Relaxed structures from a DFT study of these cases:
- a Si dangling bond (backed by three C) with P in place of the Si near the interface of Al2O3 on 4H-SiC(0001)
- a Si dangling bond (backed by three C) near the interface of Al2O3 on 4H-SiC(0001)

They can include metastable forms and reference structures, such as a clean host or a free molecule. Learned potentials proposed many of the starting structures, and made any amorphous part.

A periodic cell (Al50C75H3O81PSi74, charge +2), relaxed in HSE06:
284
Lattice="11.0974 0 0 -0.4268 11.0892 0 0.2194 0.2714 24.2736" pbc="T T T"
C 8.163 0.791 0.127
C 10.31 3.076 0.23
C 7.3 3.741 0.221
C 4.269 4.433 0.185
C 6.471 6.651 0.233
C 0.423 8.202 0.212
C 5.573 9.622 0.19
C 0.043 0.085 0.293
C 5.161 1.513 0.326
C 3.416 7.511 0.285
C 8.665 8.907 0.256
C 2.575 10.473 0.278
C 2.203 2.331 0.375
C 1.276 5.227 0.366
C 9.445 5.974 0.434
Si 6.471 0.26 0.804
Si 8.591 2.515 0.791
Si 5.594 3.266 0.846
Si 4.725 6.186 0.769
Si 6.88 8.396 0.793
Si 0.446 1.836 0.88
Si 7.716 5.444 0.905
Si 1.688 7.009 0.864
Si 3.907 9.205 0.906
Si 0.861 9.893 0.882
Si 8.986 10.675 0.854
Si 3.477 1.067 0.986
Si 2.623 4.051 1
Si 9.9 7.696 0.988
Si 10.691 4.736 1.052
C 6.455 0.296 2.733
C 8.585 2.521 2.73
C 4.722 6.224 2.714
C 6.892 8.437 2.72
C 3.46 1.057 2.835
C 0.477 1.802 2.784
C 5.589 3.268 2.759
C 7.718 5.47 2.796
C 1.736 6.965 2.78
C 9.867 7.705 2.849
C 3.876 9.204 2.786
C 0.9 9.922 2.78
C 9.008 10.665 2.76
C 2.604 4.025 2.852
C 10.704 4.741 2.888
Si 1.743 0.555 3.406
Si 9.852 1.301 3.381
Si 6.878 2.028 3.36
Si 3.9 2.789 3.429
Si 0.898 3.513 3.449
Si 8.981 4.234 3.425
Si 6.003 4.997 3.385
Si 3.034 5.76 3.411
Si 8.145 7.203 3.403
Si 5.172 7.947 3.355
Si 2.173 8.69 3.406
Si 10.285 9.44 3.41
Si 7.302 10.16 3.372
Si 4.331 10.909 3.409
Si 0.047 6.478 3.455
C 1.748 0.556 5.306
C 9.853 1.304 5.294
C 6.868 2.033 5.281
C 3.889 2.781 5.322
C 0.9 3.516 5.335
C 8.994 4.248 5.321
C 6.006 5 5.291
C 3.031 5.747 5.314
C 0.045 6.476 5.34
C 8.145 7.213 5.302
C 5.164 7.951 5.274
C 2.175 8.69 5.311
C 10.285 9.442 5.308
C 7.296 10.165 5.284
C 4.314 10.909 5.306
Si 6.447 0.309 5.907
Si 3.459 1.051 5.908
Si 0.466 1.787 5.888
Si 8.564 2.528 5.91
Si 5.601 3.277 5.914
Si 2.611 4.019 5.921
Si 10.706 4.749 5.926
Si 7.713 5.492 5.916
Si 4.74 6.235 5.92
Si 1.752 6.969 5.94
Si 9.85 7.713 5.919
Si 6.865 8.443 5.912
Si 3.888 9.181 5.915
Si 0.895 9.919 5.915
Si 8.997 10.666 5.901
C 6.433 0.308 7.8
C 3.454 1.052 7.815
C 0.469 1.788 7.799
C 8.56 2.529 7.825
C 5.602 3.28 7.81
C 2.606 4.017 7.833
C 10.71 4.751 7.832
C 7.724 5.498 7.805
C 4.737 6.233 7.817
C 1.75 6.964 7.832
C 9.854 7.718 7.804
C 6.862 8.448 7.807
C 3.88 9.185 7.817
C 0.898 9.917 7.827
C 8.993 10.671 7.813
Si 8.118 0.798 8.434
Si 5.17 1.555 8.423
Si 2.188 2.29 8.364
Si 10.268 3.024 8.354
Si 4.326 4.509 8.443
Si 9.42 6.004 8.438
Si 0.459 8.184 8.449
Si 8.565 8.935 8.435
Si 2.608 10.415 8.45
Si 10.707 11.14 8.359
Si 7.297 3.797 8.456
Si 1.324 5.248 8.46
Si 6.448 6.722 8.451
Si 3.459 7.461 8.455
Si 5.588 9.671 8.455
C 8.091 0.793 10.33
C 5.142 1.568 10.296
C 10.305 2.953 10.339
C 4.309 4.485 10.341
C 9.448 6.008 10.309
C 6.456 6.714 10.335
C 0.467 8.194 10.342
C 8.578 8.959 10.314
C 11.162 0.115 10.368
C 2.11 2.275 10.406
C 7.321 3.807 10.372
C 1.319 5.233 10.371
C 3.45 7.456 10.352
C 5.58 9.666 10.36
C 2.606 10.429 10.354
P 0.453 1.785 10.556
Si 8.506 2.493 10.918
Si 5.608 3.272 10.945
Si 10.695 4.782 10.949
Si 8.938 10.672 10.928
Si 6.372 0.3 10.983
Si 3.486 1.038 10.98
Si 2.609 4.054 10.981
Si 7.771 5.561 11.043
Si 4.754 6.232 10.95
Si 1.752 6.957 10.981
Si 9.85 7.737 10.97
Si 6.864 8.433 11.001
Si 3.885 9.169 10.967
Si 0.94 9.876 10.981
H 4.728 6.199 12.439
O 10.532 4.645 12.507
O 9.075 10.752 12.536
O 6.17 0.365 12.609
O 3.611 1.152 12.632
O 8.416 2.46 12.557
O 5.591 3.183 12.607
O 2.765 4.012 12.64
O 1.828 6.896 12.631
O 9.749 7.899 12.614
O 6.913 8.31 12.593
O 3.774 9.271 12.607
O 0.895 9.678 12.602
O 7.967 5.743 12.655
Al 4.261 10.82 13.511
Al 3.997 2.876 13.595
Al 8.098 7.43 13.563
Al 9.371 4.027 13.676
Al 2.012 8.469 13.716
Al 10.197 9.385 13.733
Al 9.583 0.981 13.8
Al 6.896 2.34 13.765
O 10.417 2.543 14
Al 2.573 5.404 13.98
O 10.523 11.079 14.391
O 7.972 1.008 14.604
O 5.134 1.902 14.631
O 7.758 3.738 14.586
O 8.697 8.906 14.616
O 2.724 10.131 14.598
O 3.944 4.367 14.743
O 2.887 7.066 14.734
O 2.063 1.694 14.837
O 0.483 8.721 14.788
Al 1.126 11.068 14.908
Al 0.722 2.792 15.04
O 1.273 4.538 14.951
O 9.796 5.125 15.061
O 5.169 10.434 15.135
O 7.673 6.796 15.236
Al 7.973 5.11 15.735
Al 6.693 11.163 15.791
Al 0.152 5.463 16.001
Al 3.839 9.602 16.084
Al 8.161 8.371 16.233
Al 4.758 1.375 16.27
Al 4.464 4.388 16.436
Al 2.851 7.155 16.501
O 10.942 2.373 16.584
O 0.988 6.868 16.635
Al 0.388 8.597 16.632
O 0.598 10.702 16.625
O 6.258 4.36 16.751
O 4.533 7.997 16.832
O 2.312 8.878 16.839
O 6.422 1.379 16.886
O 7.377 10.001 16.901
O 3.482 11.114 17.015
O 4.071 2.771 17.148
O 9.716 8.447 17.15
O 8.92 5.072 17.319
O 3.269 5.524 17.267
Al 0.242 0.976 17.607
O 0.376 4.67 17.637
Al 6.865 2.936 17.716
Al 10.053 3.559 17.742
O 7.296 7.437 17.706
Al 1.927 10.447 17.858
O 8.55 2.629 18.104
Al 5.637 7.776 18.213
O 1.873 1.104 18.381
Al 1.897 5.16 18.426
Al 8.65 6.479 18.367
O 9.665 11.196 18.541
Al 3.3 2.118 18.601
O 0.587 9.06 18.615
Al 7.13 10.302 18.69
O 5.549 9.477 18.89
Al 9.901 9.08 18.983
O 10.691 2.546 19.176
O 2.397 3.554 19.221
O 2.707 9.984 19.341
Al 9.158 1.434 19.399
O 6.167 3.459 19.365
O 9.824 7.244 19.427
O 7.385 0.805 19.54
O 4.616 1.18 19.485
O 5.363 6.458 19.519
O 8.192 9.293 19.619
O 1.7 6.429 19.683
Al 4.313 10.457 19.685
O 8.136 5.511 19.767
Al 1.784 8.419 19.843
Al 6.48 5.118 19.954
Al 1.027 2.827 20.12
Al 5.916 2.054 20.469
O 3.375 8.124 20.624
Al 9.43 6.293 20.93
O 10.206 9.697 20.97
O 1.524 1.361 21.056
Al 4.426 6.886 21.064
O 9.623 1.164 21.199
O 0.665 4.171 21.187
Al 1.502 5.806 21.427
Al 8.513 9.184 21.417
O 4.505 10.323 21.448
Al 11.157 0.26 21.503
O 1.367 9.096 21.524
O 4.419 2.553 21.614
O 3.419 5.469 21.612
O 11.026 6.841 21.738
O 8.28 7.397 21.721
O 7.204 2.338 21.795
O 6.445 5.145 21.788
O 5.723 7.873 21.864
O 9.243 4.695 22.023
O 7.264 10.359 21.974
Al 2.988 1.438 22.141
Al 3.024 9.326 22.052
Al 8.26 0.942 22.378
Al 7.655 3.958 22.524
Al -0.013 8.527 22.525
Al 5.748 9.593 22.495
Al 3.939 4.065 22.623
Al 6.883 6.784 22.575
Al 10.834 4.21 22.737
O 9.353 9.144 23.136
O 2.756 10.96 23.057
O 0.373 0.352 23.156
O 2.611 2.812 23.196
O 1.221 5.253 23.228
O 3.527 8.058 23.151
H 5.355 1.781 23.506
H 9.716 6.292 23.619

A periodic cell (Al50C75H3O81PSi74, charge +1, net moment 1 μB), relaxed in HSE06:
284
Lattice="11.0974 0 0 -0.4268 11.0892 0 0.2194 0.2714 24.2736" pbc="T T T"
C 8.164 0.79 0.127
C 10.312 3.075 0.228
C 7.301 3.739 0.219
C 4.27 4.432 0.184
C 6.472 6.649 0.232
C 0.424 8.201 0.211
C 5.574 9.62 0.189
C 0.044 0.084 0.292
C 5.162 1.511 0.324
C 3.417 7.51 0.283
C 8.666 8.905 0.256
C 2.576 10.472 0.277
C 2.203 2.33 0.374
C 1.277 5.227 0.367
C 9.447 5.972 0.432
Si 6.472 0.258 0.808
Si 8.593 2.514 0.794
Si 5.595 3.264 0.849
Si 4.726 6.185 0.771
Si 6.881 8.394 0.796
Si 0.447 1.834 0.883
Si 7.718 5.442 0.907
Si 1.69 7.008 0.867
Si 3.908 9.204 0.907
Si 0.861 9.892 0.885
Si 8.987 10.674 0.857
Si 3.478 1.066 0.988
Si 2.623 4.049 1.003
Si 9.901 7.694 0.99
Si 10.693 4.734 1.055
C 6.457 0.293 2.731
C 8.587 2.518 2.729
C 4.723 6.222 2.712
C 6.894 8.434 2.719
C 3.461 1.055 2.833
C 0.479 1.799 2.781
C 5.591 3.266 2.757
C 7.72 5.467 2.795
C 1.738 6.963 2.778
C 9.869 7.703 2.848
C 3.878 9.202 2.784
C 0.902 9.921 2.78
C 9.01 10.663 2.758
C 2.606 4.022 2.851
C 10.706 4.738 2.888
Si 1.744 0.553 3.414
Si 9.856 1.299 3.388
Si 6.88 2.025 3.364
Si 3.901 2.787 3.434
Si 8.984 4.231 3.43
Si 6.005 4.994 3.388
Si 3.035 5.757 3.415
Si 8.148 7.201 3.406
Si 5.173 7.945 3.358
Si 2.174 8.688 3.41
Si 10.287 9.438 3.415
Si 7.304 10.158 3.376
Si 4.332 10.907 3.413
Si 0.899 3.509 3.456
Si 0.049 6.475 3.459
C 1.749 0.554 5.306
C 9.858 1.301 5.293
C 6.871 2.03 5.278
C 3.891 2.778 5.321
C 0.902 3.51 5.335
C 8.996 4.245 5.32
C 6.009 4.997 5.29
C 3.033 5.742 5.313
C 0.047 6.472 5.339
C 8.147 7.21 5.301
C 5.166 7.948 5.273
C 2.177 8.687 5.309
C 10.288 9.439 5.308
C 7.299 10.162 5.282
C 4.316 10.907 5.304
Si 6.449 0.305 5.91
Si 3.459 1.049 5.919
Si 0.469 1.783 5.914
Si 8.569 2.523 5.919
Si 5.604 3.272 5.916
Si 2.611 4.013 5.932
Si 10.709 4.743 5.936
Si 7.717 5.487 5.919
Si 4.741 6.231 5.922
Si 1.754 6.965 5.943
Si 9.855 7.71 5.923
Si 6.868 8.441 5.915
Si 3.889 9.179 5.919
Si 0.898 9.918 5.925
Si 9.001 10.664 5.912
C 6.437 0.304 7.8
C 3.454 1.051 7.813
C 0.473 1.783 7.805
C 8.566 2.525 7.819
C 5.606 3.276 7.808
C 2.608 4.009 7.83
C 10.712 4.742 7.829
C 7.728 5.494 7.804
C 4.74 6.23 7.816
C 1.752 6.958 7.831
C 9.857 7.713 7.804
C 6.865 8.444 7.806
C 3.882 9.182 7.818
C 0.901 9.914 7.822
C 9 10.668 7.809
Si 8.128 0.796 8.435
Si 5.169 1.549 8.422
Si 2.179 2.282 8.415
Si 10.28 3.008 8.398
Si 4.324 4.502 8.439
Si 9.429 5.995 8.438
Si 0.464 8.184 8.448
Si 8.57 8.936 8.434
Si 10.716 11.147 8.402
Si 7.305 3.788 8.453
Si 1.325 5.237 8.459
Si 6.452 6.717 8.451
Si 3.46 7.458 8.454
Si 5.59 9.669 8.456
Si 2.607 10.417 8.45
C 8.101 0.79 10.333
C 5.151 1.564 10.295
C 10.3 2.959 10.318
C 4.316 4.484 10.336
C 9.451 6.004 10.309
C 6.458 6.711 10.335
C 0.471 8.186 10.342
C 8.577 8.952 10.313
C 10.733 11.185 10.336
C 2.129 2.274 10.379
C 7.326 3.804 10.369
C 1.322 5.222 10.37
C 3.45 7.452 10.351
C 5.581 9.663 10.361
C 2.604 10.43 10.357
P 0.452 1.779 10.833
Si 8.533 2.498 10.908
Si 5.617 3.271 10.93
Si 10.691 4.753 10.945
Si 4.756 6.227 10.944
Si 8.968 10.669 10.916
Si 6.383 0.3 10.979
Si 3.48 1.055 10.973
Si 2.613 4.029 10.966
Si 7.777 5.556 11.036
Si 1.75 6.944 10.973
Si 9.852 7.731 10.963
Si 6.868 8.431 10.997
Si 3.879 9.17 10.961
Si 0.92 9.886 10.968
H 4.728 6.196 12.434
O 10.551 4.659 12.515
O 9.077 10.744 12.537
O 6.171 0.36 12.607
O 3.622 1.158 12.636
O 8.428 2.452 12.558
O 5.607 3.191 12.597
O 2.776 4.017 12.635
O 1.831 6.889 12.63
O 9.747 7.9 12.611
O 6.912 8.304 12.591
O 3.763 9.267 12.606
O 0.89 9.683 12.599
O 7.977 5.735 12.655
Al 4.252 10.827 13.491
Al 4.021 2.899 13.572
Al 8.105 7.43 13.554
Al 9.376 4.05 13.669
Al 2.012 8.479 13.694
Al 10.182 9.409 13.708
Al 9.577 1.006 13.772
Al 6.905 2.35 13.756
O 10.396 2.567 14.038
Al 2.566 5.413 13.957
O 10.501 11.095 14.398
O 7.97 1.017 14.602
O 5.144 1.935 14.633
O 7.76 3.751 14.583
O 8.697 8.907 14.613
O 2.722 10.132 14.597
O 3.944 4.383 14.734
O 2.882 7.074 14.729
O 0.481 8.749 14.781
O 2.047 1.673 14.866
Al 1.107 11.05 14.893
Al 0.721 2.789 15.044
O 1.276 4.538 14.953
O 9.792 5.153 15.06
O 5.155 10.46 15.136
O 7.664 6.804 15.235
Al 7.975 5.12 15.726
Al 6.69 11.175 15.785
Al 0.155 5.468 15.991
Al 3.828 9.611 16.075
Al 8.159 8.376 16.224
Al 4.751 1.375 16.253
Al 4.456 4.389 16.426
Al 2.845 7.159 16.491
O 10.945 2.381 16.602
O 0.981 6.878 16.625
Al 0.381 8.607 16.617
O 0.588 10.686 16.625
O 6.246 4.365 16.752
O 4.53 8.005 16.827
O 2.309 8.88 16.843
O 6.412 1.381 16.888
O 7.371 10.007 16.897
O 3.475 11.119 17.019
O 4.062 2.771 17.14
O 9.712 8.453 17.151
O 8.907 5.071 17.319
O 3.262 5.529 17.265
Al 0.237 0.962 17.585
O 0.367 4.683 17.636
Al 6.857 2.941 17.707
Al 10.047 3.564 17.745
O 7.293 7.443 17.706
Al 1.923 10.444 17.858
O 8.541 2.63 18.097
Al 5.632 7.78 18.207
O 1.857 1.1 18.379
Al 1.892 5.162 18.421
Al 8.644 6.479 18.364
O 9.659 11.211 18.54
Al 3.29 2.112 18.587
O 0.584 9.061 18.62
Al 7.128 10.308 18.684
O 5.548 9.48 18.889
Al 9.899 9.074 18.98
O 10.665 2.578 19.202
O 2.389 3.552 19.213
O 2.703 9.987 19.344
Al 9.154 1.447 19.398
O 6.164 3.461 19.363
O 9.819 7.242 19.424
O 7.379 0.809 19.543
O 4.608 1.183 19.484
O 5.361 6.46 19.517
O 8.191 9.299 19.616
O 1.698 6.428 19.683
Al 4.31 10.461 19.682
O 8.133 5.513 19.766
Al 1.782 8.419 19.842
Al 6.476 5.118 19.951
Al 1.02 2.831 20.119
Al 5.915 2.054 20.463
O 3.374 8.124 20.621
Al 9.428 6.293 20.928
O 10.205 9.698 20.967
O 1.52 1.364 21.055
Al 4.426 6.887 21.063
O 9.618 1.161 21.2
O 0.671 4.173 21.192
Al 1.503 5.807 21.428
Al 8.513 9.186 21.415
O 4.505 10.322 21.445
Al 11.153 0.261 21.502
O 1.366 9.093 21.525
O 4.418 2.554 21.613
O 3.42 5.469 21.61
O 11.023 6.842 21.735
O 8.278 7.398 21.717
O 7.203 2.338 21.793
O 6.444 5.146 21.786
O 5.724 7.873 21.862
O 9.244 4.695 22.02
O 7.263 10.359 21.972
Al 2.986 1.44 22.139
Al 3.024 9.326 22.051
Al 8.257 0.942 22.381
Al 7.655 3.957 22.524
Al -0.013 8.527 22.529
Al 5.747 9.592 22.495
Al 3.939 4.064 22.625
Al 6.883 6.784 22.575
Al 10.835 4.213 22.739
O 3.528 8.057 23.147
O 9.352 9.142 23.133
O 2.755 10.961 23.053
O 0.374 0.346 23.154
O 2.609 2.813 23.195
O 1.222 5.258 23.228
H 5.356 1.779 23.504
H 9.717 6.29 23.618

A periodic cell (Al50C75H3O81PSi74), relaxed in HSE06:
284
Lattice="11.0974 0 0 -0.4268 11.0892 0 0.2194 0.2714 24.2736" pbc="T T T"
C 8.165 0.788 0.126
C 10.314 3.074 0.225
C 7.302 3.738 0.217
C 4.271 4.43 0.183
C 6.473 6.647 0.229
C 0.424 8.2 0.209
C 5.574 9.618 0.187
C 0.045 0.081 0.29
C 5.162 1.51 0.323
C 3.418 7.509 0.281
C 8.666 8.903 0.255
C 2.576 10.471 0.275
C 2.204 2.329 0.373
C 1.279 5.227 0.369
C 9.448 5.97 0.431
Si 6.473 0.257 0.81
Si 8.594 2.512 0.795
Si 4.727 6.183 0.773
Si 6.882 8.393 0.798
Si 0.448 1.832 0.884
Si 5.596 3.262 0.851
Si 7.719 5.441 0.908
Si 1.691 7.007 0.87
Si 3.909 9.202 0.909
Si 0.862 9.89 0.887
Si 8.988 10.672 0.859
Si 3.478 1.064 0.989
Si 2.624 4.047 1.005
Si 9.902 7.692 0.992
Si 10.694 4.732 1.057
C 6.458 0.29 2.729
C 8.589 2.515 2.727
C 4.724 6.218 2.71
C 6.895 8.431 2.717
C 3.462 1.052 2.832
C 0.48 1.796 2.778
C 5.592 3.263 2.755
C 7.721 5.464 2.793
C 1.739 6.961 2.777
C 9.87 7.7 2.846
C 3.879 9.199 2.782
C 0.903 9.918 2.778
C 9.011 10.66 2.757
C 2.607 4.019 2.85
C 10.707 4.735 2.887
Si 1.745 0.551 3.419
Si 9.858 1.296 3.393
Si 6.882 2.022 3.368
Si 3.902 2.783 3.438
Si 8.985 4.227 3.434
Si 6.007 4.99 3.391
Si 3.035 5.753 3.419
Si 8.149 7.197 3.409
Si 5.174 7.942 3.361
Si 2.175 8.685 3.414
Si 10.289 9.435 3.419
Si 7.305 10.155 3.38
Si 4.333 10.905 3.417
Si 0.9 3.505 3.461
Si 0.05 6.472 3.463
C 1.75 0.55 5.305
C 9.86 1.297 5.292
C 6.873 2.026 5.276
C 3.892 2.774 5.321
C 0.903 3.505 5.334
C 8.998 4.24 5.319
C 6.01 4.992 5.289
C 3.034 5.737 5.312
C 0.048 6.467 5.337
C 8.148 7.206 5.3
C 5.167 7.944 5.272
C 2.178 8.683 5.307
C 10.289 9.435 5.306
C 7.3 10.158 5.28
C 4.316 10.903 5.304
Si 6.451 0.301 5.915
Si 3.458 1.045 5.929
Si 0.471 1.779 5.931
Si 8.572 2.517 5.927
Si 5.605 3.266 5.92
Si 2.61 4.007 5.942
Si 10.711 4.737 5.945
Si 7.719 5.482 5.923
Si 4.742 6.226 5.926
Si 1.755 6.961 5.947
Si 9.857 7.706 5.927
Si 6.869 8.438 5.918
Si 3.889 9.175 5.923
Si 0.9 9.915 5.933
Si 9.004 10.661 5.919
C 6.439 0.299 7.801
C 3.453 1.047 7.813
C 0.475 1.777 7.807
C 8.569 2.518 7.816
C 5.608 3.27 7.808
C 2.608 4 7.829
C 10.714 4.735 7.826
C 7.73 5.488 7.804
C 4.742 6.224 7.815
C 1.753 6.953 7.831
C 9.859 7.708 7.803
C 6.866 8.438 7.805
C 3.883 9.177 7.818
C 0.902 9.91 7.818
C 9.002 10.663 7.805
Si 8.134 0.791 8.439
Si 5.167 1.542 8.424
Si 10.288 2.995 8.431
Si 4.321 4.494 8.44
Si 9.435 5.986 8.441
Si 0.467 8.183 8.45
Si 8.574 8.935 8.435
Si 10.72 11.148 8.433
Si 2.17 2.272 8.454
Si 7.311 3.778 8.454
Si 1.325 5.226 8.462
Si 6.454 6.711 8.453
Si 3.46 7.452 8.455
Si 5.591 9.664 8.457
Si 2.604 10.416 8.454
C 8.108 0.785 10.335
C 5.156 1.557 10.296
C 10.304 2.953 10.312
C 4.318 4.479 10.335
C 9.455 5.997 10.311
C 6.46 6.705 10.336
C 0.474 8.178 10.343
C 8.575 8.944 10.31
C 10.733 11.175 10.321
C 2.127 2.265 10.376
C 7.329 3.798 10.369
C 1.323 5.211 10.368
C 3.45 7.446 10.35
C 5.58 9.657 10.361
C 2.603 10.428 10.359
Si 8.561 2.5 10.898
Si 5.623 3.266 10.919
Si 10.687 4.721 10.94
Si 4.755 6.219 10.94
Si 8.994 10.664 10.906
Si 6.391 0.297 10.976
Si 3.468 1.069 10.968
Si 2.609 4 10.956
Si 7.782 5.548 11.033
Si 1.746 6.93 10.967
Si 9.854 7.724 10.957
Si 6.871 8.427 10.993
Si 3.872 9.169 10.956
Si 0.901 9.897 10.957
P 0.444 1.762 11.078
H 4.727 6.192 12.43
O 10.565 4.669 12.519
O 9.072 10.726 12.537
O 6.171 0.347 12.604
O 3.633 1.162 12.642
O 8.447 2.442 12.557
O 5.622 3.194 12.59
O 2.786 4.022 12.633
O 1.833 6.883 12.628
O 9.745 7.902 12.608
O 6.91 8.296 12.59
O 3.753 9.261 12.606
O 0.886 9.685 12.596
O 7.987 5.729 12.656
Al 8.111 7.433 13.547
Al 4.245 10.83 13.472
Al 4.036 2.913 13.556
Al 9.591 1.051 13.719
Al 9.379 4.086 13.668
Al 2.008 8.488 13.673
Al 10.166 9.438 13.684
Al 6.92 2.363 13.751
Al 2.561 5.42 13.935
O 10.353 2.613 14.121
O 10.486 11.118 14.399
O 7.976 1.029 14.589
O 5.155 1.964 14.636
O 7.756 3.774 14.581
O 8.7 8.909 14.611
O 2.72 10.137 14.596
O 3.943 4.396 14.729
O 2.878 7.082 14.723
O 0.476 8.769 14.771
O 2.039 1.667 14.895
Al 1.094 11.048 14.869
O 1.276 4.546 14.957
Al 0.72 2.793 15.05
O 9.782 5.21 15.056
O 5.146 10.484 15.138
O 7.644 6.82 15.235
Al 7.973 5.139 15.717
Al 6.697 11.189 15.768
Al 0.153 5.482 15.98
Al 3.821 9.621 16.064
Al 4.751 1.373 16.238
Al 8.157 8.385 16.216
Al 4.448 4.388 16.416
Al 2.842 7.164 16.481
O 10.964 2.392 16.633
O 0.977 6.891 16.619
Al 0.377 8.62 16.596
O 0.585 10.673 16.618
O 6.234 4.374 16.756
O 4.529 8.012 16.822
O 2.309 8.883 16.844
O 6.41 1.384 16.887
O 7.368 10.016 16.89
O 3.473 11.123 17.026
O 4.058 2.769 17.134
O 9.709 8.461 17.15
O 8.893 5.069 17.317
O 3.257 5.534 17.263
Al 0.237 0.945 17.561
O 0.354 4.704 17.636
Al 6.854 2.948 17.693
Al 10.045 3.569 17.75
O 7.293 7.451 17.71
Al 1.921 10.44 17.855
O 8.535 2.631 18.089
Al 5.631 7.785 18.2
O 1.846 1.093 18.381
Al 1.886 5.166 18.413
Al 8.64 6.479 18.358
O 9.66 11.228 18.539
Al 3.28 2.106 18.572
O 0.582 9.065 18.626
Al 7.129 10.316 18.676
O 5.55 9.484 18.889
Al 9.9 9.069 18.973
O 10.636 2.618 19.236
O 2.379 3.55 19.201
O 2.703 9.986 19.344
Al 9.153 1.461 19.397
O 6.165 3.462 19.36
O 9.816 7.241 19.42
O 7.375 0.814 19.546
O 4.602 1.185 19.483
O 5.361 6.462 19.514
O 8.195 9.31 19.611
O 1.697 6.429 19.683
Al 4.31 10.465 19.676
O 8.132 5.515 19.765
Al 1.781 8.42 19.84
Al 6.475 5.119 19.946
Al 1.014 2.836 20.118
Al 5.917 2.053 20.455
O 3.373 8.121 20.62
Al 9.427 6.293 20.924
O 10.206 9.697 20.968
O 1.516 1.368 21.055
Al 4.427 6.887 21.059
O 9.614 1.156 21.202
O 0.681 4.177 21.198
Al 1.505 5.81 21.428
Al 8.513 9.189 21.411
O 4.506 10.32 21.441
Al 11.15 0.263 21.499
O 1.367 9.09 21.525
O 4.419 2.554 21.612
O 3.423 5.469 21.609
O 11.021 6.844 21.733
O 8.276 7.4 21.711
O 7.203 2.34 21.791
O 6.446 5.147 21.783
O 5.724 7.872 21.86
O 9.245 4.697 22.018
Al 3.024 9.326 22.049
O 7.261 10.358 21.971
Al 2.986 1.441 22.136
Al 8.254 0.94 22.382
Al 7.656 3.958 22.523
Al -0.014 8.529 22.529
Al 5.746 9.591 22.495
Al 3.94 4.064 22.625
Al 6.884 6.784 22.574
Al 10.838 4.218 22.74
O 2.757 10.961 23.049
O 3.53 8.057 23.145
O 9.35 9.139 23.132
O 0.376 0.336 23.151
O 2.609 2.813 23.192
O 1.224 5.264 23.229
H 5.358 1.777 23.503
H 9.719 6.289 23.617
